Simulation summary

| Compound | Space group | Case | Functional | Result |
|---|---|---|---|---|
| Ru3Ir5 | I-4m2 | - | DFT (r2SCAN) | magnetic moment 0.0 μB/atom |
| Cu12IrO4(PO4)3 | P1 | - | DFT (r2SCAN) | E_form -1.1 eV/atom |
| ZnRuO₄ | P2/c | - | r2SCAN+U | largest atom-resolved magnetic moment 0.93 Bohr magnetons; saturation magnetisation μ_0M_s 0.00 T; ferromagnetic stabilization energy relative to the lowest competing magnetic order -34 meV per magnetic atom |
| Sc₆CoCu₅ | Immm | - | DFT (r2SCAN) | magnetic moment 0.0 μB/atom |
| Fe₂CoPt₅(041) | Pbam | - | RPBE | oxygen adsorption energy calculated with the RPBE functional 0.41 eV; RPBE-calculated adsorption energy E_ads for CO -1.30 eV; ΔE(*O) − ΔE(*CO) (GGA-RPBE) 1.70 eV |
| Ba₄Sn₂O | P2₁/m | - | DFT (r2SCAN) | E_form -1.3 eV/atom |
| La₆GeSb₂ | Amm2 | - | r2SCAN+rVV10 | largest atom-resolved magnetic moment 0.29 Bohr magnetons; saturation magnetisation μ_0M_s 0.08 T; Fermi-level spin polarization magnitude 7 % |
| Ni5Zn2Sb | Cmmm | - | DFT (r2SCAN) | bulk modulus B_0 168 GPa |
| K₂UO₄ | I4/mmm | - | hybrid DFT (HSE06) | calculated min. direct gap 4.14 eV; calculated E_gap with SO coupling 3.28 eV; density ρ 5.08 g/cc; energy relative to the most stable decomposition products -61 meV atom⁻¹ |
| SrBiO₂Cl | Cmcm | - | r2SCAN+rVV10 | mean atomic volume 20 Å3/atom |
| ZrNb₅C₄(001) | C2/m | - | DFT (r2SCAN) | E_surf 2.7 J/m^2 |
| CuGaTeSe | I2₁2₁2₁ | Mo on the Cu site (Mo_Cu) | r2SCAN+rVV10, against HSE06's band edges | donor transition level below the conduction band minimum 0.17 eV; acceptor level above the VBM 1.09 eV; ionization energy of the deepest defect level, measured from the nearer band edge 0.48 eV; defect PL peak position 0.64 eV; classical energy barrier to non-radiative capture at the defect 1.07 eV |